Computed values

Q: What does r2SCAN+rVV10 give for a film of LuMg(110) [Pm-3m] on TaC(100) [Fm-3m]?
A: The interfacial work of separation is 2.87 J m⁻², the minimum interfacial distance is 2.25 Å and the V_CPD is 0.199 eV.